optB86b-vdW on r2SCAN geometries gives vacancy-mediated migration of yttrium in orthorhombic ZrSi2 (Cmcm, No. 63) (on Zr's site, paired with a Zr vacancy, axes c < a < b) (remark: the same calculation in r2SCAN missed its lab check) an activation energy of diffusion at a fixed vacancy concentration of 5.17 eV.